Computed values

* cubic calcium fluoride: hybrid DFT (HSE06) effective mass of electrons 0.55 mₑ
* W$_{2}$MoSe$_{6}$ (#187), -1.5% biaxial strain parallel to (0001): GFN1-xTB (tight binding) (remark: doubtful: it relaxed to a cell whose proportions differ from the given one's by over 8%) effective mass of electrons 0.78 mₑ
* NaHgSe (#12), +2% uniaxial strain parallel to [001]: DFT (r2SCAN) effective mass of electrons 0.36 mₑ
* ordered ZrMo$_{1.5}$W$_{0.5}$O$_{8}$ (#1): DFT (r2SCAN) effective mass of electrons 1.82 mₑ
* lanthanum hafnate (#4), using the La$_{2}$Ti$_{2}$O$_{7}$ cell parameters: hybrid DFT (HSE06) effective mass of electrons 1.89 mₑ
* M'-yttrium tantalate, +1.2% [010]/[001] shear strain: hybrid DFT (HSE06) effective mass of electrons 1.64 mₑ
* ZnMn$_{2}$TiO$_{6}$ (#146), -1.5% biaxial strain parallel to (0001): DFT (r2SCAN) (remark: doubtful) effective mass of electrons 2.05 mₑ
* C$_{6}$H$_{18}$N$_{8}$O$_{6}$S$_{2}$ (#2), -2.4% biaxial strain parallel to (001): r2SCAN+D3(BJ) effective mass of electrons 2.21 mₑ
* BaHfPb$_{2}$O$_{6}$ (#216): AM05 effective mass of electrons 0.36 mₑ
* Li$_{2}$TlAsS$_{4}$ (#121), +1% biaxial strain parallel to (100): SCAN effective mass of electrons 0.85 mₑ
* Ca$_{4}$Bi$_{2}$O (#139), +4.5% biaxial strain parallel to (100): AM05 effective mass of electrons 0.21 mₑ
* Na$_{3}$BrI$_{2}$ (#44): hybrid DFT (HSE06) effective mass of electrons 0.37 mₑ